Simulation summary

RPBE gives the intermetallic ThCuAu₈(001) surface (space group Cmcm) an adsorption energy of HCOO by RPBE of -0.19 eV. DFT-r2SCAN gives Pt₂SnGe₂ (platinum tin germanide) (space group P6₃/mmc) a volume of 18.9 Å³ per atom.